DFT results

We ran HSE06 on a Nb substitutional in cubic diamond (carbon) (charge 0, spin 1/2, about D2d symmetry, nucleus: C with 4 C at 1.53 to 1.55 Å, 4.39 Å from the atom with the most spin, mean of 8 alike) and found that its ¹³C hyperfine A-tensor eigenvalue closest to zero is 1.86 MHz, its principal ¹³C hyperfine coupling constant of intermediate magnitude is 1.93 MHz, its A(¹³C) principal value (largest in magnitude) is 2.60 MHz and its core contribution to A_iso(¹³C) is 0.03 MHz.

When the B–Be complex (B_{Si}–Be_{Si}) in 4H-silicon carbide (4H polytype, charge 0, spin 1/2, on the hexagonal site of Si and the hexagonal site of Si, about C1 symmetry, nucleus: C with 1 Be at 1.81 Å and 3 Si at 1.86 Å, 3.07 Å from the atom with the most spin) is calculated with HSE06 (remark: the cell is far too small for this state), the ¹³C hyperfine A-tensor eigenvalue closest to zero is -0.55 MHz, the principal ¹³C hyperfine coupling constant of intermediate magnitude is -0.64 MHz, the A(¹³C) principal value (largest in magnitude) is 18.1 MHz and the core contribution to A_iso(¹³C) is -7.14 MHz.

When the C–vacancy complex (C_{O}–V_{O}) in polar orthorhombic hafnium oxide in Pca2₁ (charge +1, spin 1/2, on the O site with 4 Hf at a mean 2.18 Å and the O site with 4 Hf at a mean 2.18 Å, about C1 symmetry, nucleus: C with 4 Hf at 2.15 to 2.44 Å, part of the defect and with the most spin) is calculated with HSE06 (remark: this charge is never the stable one; the electron may be partly the host's own), the ¹³C hyperfine A-tensor eigenvalue closest to zero is -17.2 MHz, the principal ¹³C hyperfine coupling constant of intermediate magnitude is -19.3 MHz, the A(¹³C) principal value (largest in magnitude) is 155 MHz and the core contribution to A_iso(¹³C) is -68.5 MHz.